First-principles data

When the recoil ejection of TiO from the surface of O-substituted TiN(100) (5.6 O per nm² on N sites), initially bare (Ti at z_top − 0.27 Å (z_top = highest atom), TiO kicked as one unit along the outward normal with its shared ligands, bonded to the surface via 3 Ti-N, 1 Ti-O and 4 O-Ti, A = 0.71 nm², T = 0 K) is calculated with r2SCAN molecular dynamics (remark: not checked against measurements), the est. post-escape outward K.E. of TiO (recoil energy 11.17 eV) is 0.59 eV, the est. post-escape outward K.E. of TiO (recoil energy 11.83 eV) is 1.43 eV, the est. post-escape outward K.E. of TiO (recoil energy 13.27 eV) is 2.97 eV and the est. post-escape outward K.E. of TiO (recoil energy 16.7 eV) is 6.43 eV.